Formula  Space group  Case  Method  Remark  Result
amorphous InGaZnO4 (a-InGaZnO4)  -  O atom (bonded to 1 In, 1 Ga and 2 Zn; 2.94 Å from the defect) at an O vacancy holding one H (charge +1; as H on metal; the missing O was bonded to 1 Ga and 2 Zn; nearest metals Zn at 1.8 Å, Zn at 2.6 Å, Ga at 3.5 Å, Zn at 3.6 Å and Zn at 3.6 Å)  r²SCAN  such values missed their lab check; a learned potential made the glass; includes a lasting rearrangement of the glass  NQCC C_Q for ¹⁷O -2.11 MHz; EFG tensor asymmetry 0.41
amorphous Si3N4 with areal densities of 4.3 × 10¹⁴ NH2/cm² and 4.3 × 10¹⁴ NH/cm²  -  C atom (in C5HF6O2, which has no bond to the surface; bonded to 3 F and C; one of 2 alike) of reacted hexafluoroacetylacetone (enol) (split into C5HF6O2 (with no bond to the surface) and H (on N)), surface concentration Γ = 0.86 nm⁻²  r²SCAN+rVV10  one small patch, and a learned potential made the glass; the surface is metastable, as it has a lower form; other products may be lower  shortest C–F bond length 1.34 Å; maximum C–F bond length 1.36 Å; C-C bond distance 1.55 Å; height above the topmost non-hydrogen atom of the adsorbate-free surface 2.1 Å
pseudomorphic Au on Mo(110)  -  -  RPBE  the same calculation in r2SCAN+rVV10 missed its lab check on wetting  energy per atom to add ML 1, referenced to strain-free bulk metal (negative if wetting) -0.61 eV; layer 2 addition energy per atom, relative to the equilibrium bulk metal -0.02 eV; layer 3 addition energy per atom, relative to the equilibrium bulk metal 0.08 eV; Δγ = (EML/sub − E_sub − N E_bulk)/A -1.37 J/m^2; Eb(1 ML) = (E_slab + N E_atom − EML/slab)/N 3.07 eV; energy of the substrate-capped first monolayer relative to the uncapped overlayer, per film atom 1.43 eV
alpha-quartz SiO2  P3221  F on O's site next to P on Si's site, charge -1, spin 1/2, about C1 symmetry  PBEsol on HSE06 geometries  this charge is never the stable one  spin population summed over all F atoms 0.04 electrons; spin population summed over all O atoms 0.30 electrons; spin population summed over all P atoms 0.39 electrons; spin population summed over all Si atoms 0.27 electrons
isolated neutral Ar–Ta atom pair  -  lowest-energy state found, zero impact parameter, as a function of c.m. collision energy  scalar-relativistic CCSD(T)  not checked against measurements; lacks spin-orbit coupling, which matters here  classical turning point at 1 eV 2.281 Å; classical turning point at 3 eV 1.989 Å; classical turning point at 10 eV 1.682 Å; classical turning point at 30 eV 1.393 Å; classical turning point at 100 eV 1.085 Å
isolated neutral N–Cl atom pair  -  state: lowest found, energy reference: free atoms  scalar-relativistic CCSD(T)  not checked against measurements  pair interaction energy at an interatomic distance of 0.1 Å 8948.8 eV; pair interaction energy at an interatomic distance of 0.125 Å 6293.5 eV; pair interaction energy at an interatomic distance of 0.15 Å 4662.2 eV; pair interaction energy at an interatomic distance of 0.2 Å 2805.6 eV; pair interaction energy at an interatomic distance of 0.25 Å 1794.3 eV; pair interaction energy at an interatomic distance of 0.3 Å 1192.1 eV
asymmetric 48.2° grain boundary (5 -7 1)/(-1 -1 1) (Σ15) in bcc W  -  -  r²SCAN + Landauer transport  this method missed its lab check  RA product 1.50 fΩ m²; electron reflection coefficient R (mean), (5 -7 1) side incidence 55.1 %; electron reflection coefficient R (mean), (-1 -1 1) side incidence 56.1 %; ballistic Landauer conductance per unit area 0.3697 ×10¹⁵ S/m²
amorphous In-Ga-Zn-O (In:Ga:Zn = 1:3:2)  -  O atom (bonded to 2 Ga and 1 Zn; 2.60 Å from the defect) at an O vacancy holding two H (charge 0; as two H on metals; the missing O was bonded to 1 In, 1 Ga and 2 Zn; nearest metals Zn at 1.7 Å, Ga at 1.9 Å, Zn at 2.3 Å, In at 2.4 Å and Zn at 3.5 Å)  HSE06 on r²SCAN geometries  such values missed their lab check; a learned potential made the glass  NQCC C_Q for ¹⁷O 5.13 MHz